First-principles data

## interstitial C at the 52.2° Σ75 asymmetric GB in bcc Mo with (3 -4 0)/(2 -11 10) planes, site ranked 42 of 140 from the most stable by a learned potential, 0.67 solute atoms per nm²
r²SCAN results
nearest-neighbor C-Mo distance (shortest): 2.01 Å
net Bader charge of the C solute atom: -1.57 e
V_Vor of solute C: 9.4 Å³